r2SCAN+U gives NaBaNpBr₆ [P3̄1c, No. 163] a sodium electric field gradient (Vzz) of -0.027 ×10²¹ V/m², a Na quadrupolar asymmetry parameter ηQ of 0.00, a Na NQCC (absolute value) of 0.068 MHz, a position of the highest-frequency peak in the sodium NQR spectrum of 0.034 MHz, a barium electric field gradient (Vzz) of 0.087 ×10²¹ V/m² and a Ba quadrupolar asymmetry parameter ηQ of 0.00.
r2SCAN gives NaYMgWO₆ [P2₁, No. 4] a magnesium electric field gradient (Vzz) of 0.23 ×10²¹ V/m², a Mg quadrupolar asymmetry parameter ηQ of 0.82, a Mg NQCC (absolute value) of 1.12 MHz, a position of the highest-frequency peak in the magnesium NQR spectrum of 0.305 MHz, a tungsten electric field gradient (Vzz) of 6.75 ×10²¹ V/m² and a W quadrupolar asymmetry parameter ηQ of 0.65.
r2SCAN gives Ga₂Si₂O₇ [P2₁/c, No. 14] a gallium electric field gradient (Vzz) of -7.88 ×10²¹ V/m², a Ga quadrupolar asymmetry parameter ηQ of 0.34, a Ga NQCC (absolute value) of 32.6 MHz, a position of the highest-frequency peak in the gallium NQR spectrum of 16.6 MHz, a silicon electric field gradient (Vzz) of -2.31 ×10²¹ V/m² and a Si quadrupolar asymmetry parameter ηQ of 0.65.
r2SCAN gives LiSrNb₂O₆F [I4̄m2, No. 119] a lithium electric field gradient (Vzz) of 0.20 ×10²¹ V/m², a Li quadrupolar asymmetry parameter ηQ of 0.00, a Li NQCC (absolute value) of 0.198 MHz, a position of the highest-frequency peak in the lithium NQR spectrum of 0.099 MHz, a strontium electric field gradient (Vzz) of -2.62 ×10²¹ V/m² and a Sr quadrupolar asymmetry parameter ηQ of 0.00.
r2SCAN gives Mo3Ni3C [Fd-3m] a molybdenum electric field gradient (Vzz) of 8.58 ×10²¹ V/m², a Mo quadrupolar asymmetry parameter ηQ of 0.90, a Mo NQCC (absolute value) of 4.56 MHz, a position of the highest-frequency peak in the molybdenum NQR spectrum of 1.23 MHz, a carbon electric field gradient (Vzz) of -0.08 ×10²¹ V/m² and a C quadrupolar asymmetry parameter ηQ of 0.00.
r2SCAN predicts that V₄MnRh₅ [P4/mmm, No. 123] has a manganese electric field gradient (Vzz) of -0.95 ×10²¹ V/m², a Mn quadrupolar asymmetry parameter ηQ of 0.00, a Mn NQCC (absolute value) of 7.60 MHz and a position of the highest-frequency peak in the manganese NQR spectrum of 2.28 MHz.
r2SCAN gives TaCuAu₂ [P4mm, No. 99] a tantalum electric field gradient (Vzz) of 13.1 ×10²¹ V/m², a Ta quadrupolar asymmetry parameter ηQ of 0.00, a Ta NQCC (absolute value) of 1000 MHz, a position of the highest-frequency peak in the tantalum NQR spectrum of 214 MHz, a copper electric field gradient (Vzz) of -1.74 ×10²¹ V/m² and a Cu quadrupolar asymmetry parameter ηQ of 0.00.
r2SCAN predicts that TbNiSi₂ [Cmcm, No. 63] has a nickel electric field gradient (Vzz) of -0.58 ×10²¹ V/m², a Ni quadrupolar asymmetry parameter ηQ of 0.41, a Ni NQCC (absolute value) of 2.26 MHz and a position of the highest-frequency peak in the nickel NQR spectrum of 1.16 MHz.
r2SCAN+rVV10 predicts that C₁₂OBr₁₀ [P1̄, No. 2] has an oxygen electric field gradient (Vzz) of 18.9 ×10²¹ V/m², an O quadrupolar asymmetry parameter ηQ of 0.73, an O NQCC (absolute value) of 11.7 MHz and a position of the highest-frequency peak in the oxygen NQR spectrum of 3.25 MHz.
r2SCAN predicts that W₂Mn₃Fe [R3̄m, No. 166] has an iron electric field gradient (Vzz) of -2.63 ×10²¹ V/m² and a Fe quadrupolar asymmetry parameter ηQ of 0.14.
r2SCAN+rVV10 predicts that C₅H₁₂AlN [P2₁/c, No. 14] has a nitrogen electric field gradient (Vzz) of -6.87 ×10²¹ V/m², a N quadrupolar asymmetry parameter ηQ of 0.80, a N NQCC (absolute value) of 3.40 MHz, a position of the highest-frequency peak in the nitrogen NQR spectrum of 3.22 MHz, an aluminum electric field gradient (Vzz) of -3.78 ×10²¹ V/m² and an Al quadrupolar asymmetry parameter ηQ of 0.88.
r2SCAN predicts that TiTaCAs [P6₃mc, No. 186] has a titanium electric field gradient (Vzz) of 0.65 ×10²¹ V/m², a Ti quadrupolar asymmetry parameter ηQ of 0.00, a Ti NQCC (absolute value) of 3.90 MHz, a position of the highest-frequency peak in the titanium NQR spectrum of 0.837 MHz, a tantalum electric field gradient (Vzz) of -2.19 ×10²¹ V/m² and a Ta quadrupolar asymmetry parameter ηQ of 0.00.
r2SCAN gives Ba8IrAg2Au [P2/m] a silver electric field gradient (Vzz) of 2.43 ×10²¹ V/m² and an Ag quadrupolar asymmetry parameter ηQ of 0.72.
r2SCAN gives Y2VGa6 [P-3m1] an yttrium electric field gradient (Vzz) of 2.52 ×10²¹ V/m², an Y quadrupolar asymmetry parameter ηQ of 0.09, a vanadium electric field gradient (Vzz) of -1.71 ×10²¹ V/m², a V quadrupolar asymmetry parameter ηQ of 0.26, a V NQCC (absolute value) of 2.15 MHz and a position of the highest-frequency peak in the vanadium NQR spectrum of 0.457 MHz.
r2SCAN+U gives Ba₂CoO₄ [Cmcm, No. 63] a barium electric field gradient (Vzz) of 6.35 ×10²¹ V/m², a Ba quadrupolar asymmetry parameter ηQ of 0.86, a Ba NQCC (absolute value) of 36.2 MHz, a position of the highest-frequency peak in the barium NQR spectrum of 20.2 MHz, a cobalt electric field gradient (Vzz) of -4.95 ×10²¹ V/m² and a Co quadrupolar asymmetry parameter ηQ of 0.42.
r2SCAN+rVV10 predicts that Cs₂Ag₂TiS₄ [P4₂/mcm, No. 132] has a cesium electric field gradient (Vzz) of -2.94 ×10²¹ V/m², a Cs quadrupolar asymmetry parameter ηQ of 0.53, a Cs NQCC (absolute value) of 0.244 MHz, a position of the highest-frequency peak in the cesium NQR spectrum of 0.051 MHz, a silver electric field gradient (Vzz) of -4.76 ×10²¹ V/m² and an Ag quadrupolar asymmetry parameter ηQ of 0.38.